| Formula | Functional | Remark | Result |
|---|---|---|---|
| Pm-3m HfIr3(110) on P21/c Ca3WO6(010) | r2SCAN+rVV10 | this method failed a lab check: work of separation | work of separation 2.19 J/m² |
| Ru (0001) on Ta-terminated TaN (10−11) (tungsten carbide type) | r2SCAN+rVV10 | - | work of separation 4.99 J/m²; work of adhesion (limited to the metal's work of cohesion) 4.99 J/m²; Young–Dupré contact angle 57.5 °; separation between the metal and substrate slabs 2.26 Å |
| Ar (100) [Fm-3m] grown on Si (110) [Fd-3m], coincidence cell 3 | r2SCAN+rVV10 | - | work of separation 0.108 J/m²; minimum interfacial distance 3.96 Å; dipole-induced potential shift at the interface -0.126 eV |
| Ag2F (01-11) [P-3m1] grown on Ti2AlN (0001) [P63/mmc] | r2SCAN+rVV10 | - | work of separation 3.89 J/m²; minimum interfacial distance 2.05 Å; contact potential -0.157 eV |
| Ta3Al2C (100) [P4132] grown on MgPd (100) [Pm-3m] | r2SCAN+rVV10 | - | work of separation 4.45 J/m²; minimum interfacial distance 2.09 Å; contact potential -0.263 eV |
| NbB2 (0001) [P6/mmm] grown on TaB2 (0001) [P6/mmm], coincidence cell 3 | r2SCAN+rVV10 | - | work of separation 6.52 J/m²; minimum interfacial distance 2.41 Å; contact potential 1.53 eV |
| In (101) [I4/mmm] grown on WN (10-10) [P-6m2], coincidence cell 3 | r2SCAN+rVV10 | - | work of separation 0.989 J/m²; minimum interfacial distance 2.35 Å; contact potential -1.13 eV |
| ZrOS (110) [P213] grown on MoSe2 (0001) [P63/mmc] | r2SCAN+rVV10 | - | work of separation 0.295 J/m²; minimum interfacial distance 3.14 Å; dipole-induced potential shift at the interface 0.171 eV |